First-principles data

With PBE, we obtain for crystalline CuBe (B$_{2}$) at Be-richness level 0.8 an average WF of 4.41 eV and a WF spread of 124 meV. With VASP (PBEsol), we obtain for crystalline ZrN (B$_{1}$) at N-richness level 0.33 an average WF of 2.43 eV and a WF spread of 0 meV.